amorphous gallium zinc oxide (2:1 Ga:Zn) with one O replaced by Cl, site-averaged by DD-PBE0 + transition-state theory with r2SCAN prefactors (remark: a learned potential made the glass; not checked against measurements; a lower hop is often missed; one hop doesn't show how mobile it is) -> log10 of the lowest-barrier hop rate per second, charge +1, Cl moving to another site, at 100 °C -11.0, log10 of the lowest-barrier hop rate per second, charge +1, Cl moving to another site, at 250 °C -4.1, log10 of the lowest-barrier hop rate per second, charge +1, Cl moving to another site, at 400 °C -0.3
interstitial H in a non-crystalline In-Ga-Zn mixed oxide (In:Ga:Zn = 1:2:1 by moles of metal), site-averaged by DD-PBE0 + transition-state theory with r2SCAN prefactors (remark: a learned potential made the glass; not checked against measurements; in r2SCAN it would probably ionise first at some sites) -> log10 of the jump rate in Hz at 100 °C, lowest-barrier H hop between metal neighbours, charge state -1 1.5
amorphous indium gallium oxide (1:2 In:Ga) with one O replaced by Cl, site-averaged by HISS + transition-state theory with r2SCAN prefactors (remark: a learned potential made the glass; not checked against measurements; a lower hop is often missed; one hop doesn't show how mobile it is) -> log10 of the lowest-barrier hop rate per second, charge +1, Cl moving to another site, at 100 °C -15.2, log10 of the lowest-barrier hop rate per second, charge +1, Cl moving to another site, at 250 °C -6.9, log10 of the lowest-barrier hop rate per second, charge +1, Cl moving to another site, at 400 °C -2.3
interstitial O in amorphous In-Ga-Zn oxide (In:Ga:Zn = 4:1:1), mean over sites by HISS + transition-state theory with r2SCAN prefactors (remark: a learned potential made the glass; not checked against measurements; it may sooner change its charge at most sites; a lower hop is often missed) -> log10(rate/s⁻¹) of the lowest-barrier onward hop of the spare oxide ion, q = -2, T = 100 °C -1.7, log10(rate/s⁻¹) of the lowest-barrier onward hop of the spare oxide ion, q = -2, T = 250 °C 2.6, log10(rate/s⁻¹) of the lowest-barrier onward hop of the spare oxide ion, q = -2, T = 400 °C 5.0